{"formula": "TiNbNi2Zn2", "case": "(10-10) surface slab, thickness t ≈ 15 Å", "xc": "HSE06 hybrid DFT", "workfunction [eV]": 4.75}
{"formula": "LaAgAsF", "case": "(100) surface slab, roughly 8 angstroms thick, using the ordered phase's crystallographic axes, outermost fluorine atoms replaced by bromine", "xc": "DFT (PBEsol)", "workfunction [eV]": 4.25}
{"formula": "LaYAu4(110) surface", "sg": "P4/mmm", "case": "10.6 Å thin film", "xc": "r2SCAN meta-GGA", "workfunction [eV]": 3.30}
{"formula": "ordered Mg0.75Zn0.25Ga(100) surface", "sg": "Immm", "case": "4.5 Å thin film", "xc": "DFT (PBEsol)", "workfunction [eV]": 3.55}
{"formula": "monoclinic NiCo2Se4(001) surface", "sg": "C2/m", "case": "10.5 Å thin film", "xc": "TM", "workfunction [eV]": 5.14}
{"formula": "Ti5IrGa2(100) surface", "sg": "I4/mmm", "case": "9.0 Å thin film", "xc": "DFT (PBEsol)", "workfunction [eV]": 4.61}
{"formula": "HfRuNiSi2", "sg": "I-4m2", "case": "(100) surface, 5.7 Å film", "xc": "HSE06 hybrid DFT", "workfunction [eV]": 4.52}
{"formula": "Zr2NbIn", "case": "(110) surface slab, thickness of about 12 Å, with substitution of the outermost In by Al", "xc": "rev-vdW-DF2", "workfunction [eV]": 4.45}
{"formula": "Ca3Pd4Sn2(010) surface", "sg": "C2/m", "case": "6.8 Å thin film", "xc": "DFT (PBEsol)", "workfunction [eV]": 3.73}
{"formula": "ZrNi2Ga", "case": "(110) surface slab, thickness of about 8 Å, with substitution of the outermost Ga by Al", "xc": "MVS", "workfunction [eV]": 3.87}
{"formula": "CaYS2", "case": "(110) surface slab, ~11 Å thick ({100} of the parent cubic lattice), outermost Ca replaced by Ba", "xc": "SOGGA", "remark": "doubtful", "workfunction [eV]": 2.14}
{"formula": "Hf2TiIrO8(010) surface", "sg": "Cmm2", "case": "10.1 Å thin film", "xc": "DFT (PBEsol)", "workfunction [eV]": 5.55}
{"formula": "CoPS3", "sg": "C2/m", "case": "2D sheet, number of layers: 1", "xc": "rev-vdW-DF2", "workfunction [eV]": 4.93}
{"formula": "Hf4Ru3Ir", "sg": "I4/mmm", "case": "(100) surface, 9.1 Å film", "xc": "HSE06 hybrid DFT", "workfunction [eV]": 4.46}
{"formula": "CrNiN2(110) surface", "sg": "I-42d", "case": "6.1 Å thin film", "xc": "DFT (PBEsol)", "workfunction [eV]": 5.26}
{"formula": "Ga3AlP2Sb2", "sg": "R3m", "case": "(11-20) surface, 6.1 Å film", "xc": "DFT (PBEsol)", "workfunction [eV]": 4.99}
{"formula": "SrAs(11-20) surface", "sg": "P-6m2", "case": "9.6 Å thin film", "xc": "DFT (PBEsol)", "workfunction [eV]": 2.47}
{"formula": "Nb8Ru", "sg": "I4/mmm", "case": "(101) surface, 12.3 Å film", "xc": "r2SCAN+SOC", "workfunction [eV]": 3.62}
{"formula": "Ag3Br2Cl2(110) surface", "sg": "P-1", "case": "9.2 Å thin film", "xc": "r2SCAN meta-GGA", "workfunction [eV]": 6.41}
{"formula": "CaScHf2N4(110) surface", "sg": "Imma", "case": "4.6 Å thin film", "xc": "r2SCAN+D3(BJ)-ATM", "workfunction [eV]": 2.55}
{"formula": "RhCo(001) surface", "sg": "C2/m", "case": "17.3 Å thin film", "xc": "DFT (PBEsol)", "workfunction [eV]": 4.80}
{"formula": "SrAu3(11-20) surface", "sg": "R-3m", "case": "7.0 Å thin film", "xc": "DFT (PBEsol)", "workfunction [eV]": 4.13}
{"formula": "Ta5Sn", "sg": "Cmmm", "case": "(010) surface, 20.5 Å film", "xc": "DFT (PBEsol)", "workfunction [eV]": 5.06}
{"formula": "CaVGe3(10-10) surface", "sg": "P63/mmc", "case": "5.3 Å thin film", "xc": "HISS", "workfunction [eV]": 4.06}